When a surface Si atom (bonded to 3 Co and 3 Si, and to Cl of the adsorbate; level with the adsorbate-free surface's top heavy atom) beside reacted SiH2Cl2 (split into ClH2Si (on Co and Si) and Cl (on Co and Si)) on bare CoSi2(111), ending in a Si-Co-Si trilayer (coverage 0.91 per nm²) is calculated with r2SCAN+rVV10 (remark: other products may be lower), the min. Si-Co bond distance is 2.21 Å, the longest Si–Co bond length is 2.32 Å, the shortest Si–Si bond length is 2.59 Å, the longest Si–Si bond length is 2.61 Å and the Si(surface)-Cl(adsorbate) bond distance is 2.18 Å.